Calculations on ordered CuI0.5Cl0.5 (P-4m2) with PET-OMAD-S (machine-learned potential) (remark: doubtful: the cell and its end members may not have kept one structure) yield a ΔE_mix vs. F-43m CuI and F-43m CuCl of 26.20 meV/atom.